Calculated properties

Within BLYP, Ga3Al2Sb2As3 (space group Cm) (remark: doubtful: it includes the strain energy of another functional's geometry) is found to have a mixing energy relative to Al5Sb2As3 and Ga5Sb2As3 in the Cm structure of -5.903 meV atom⁻¹.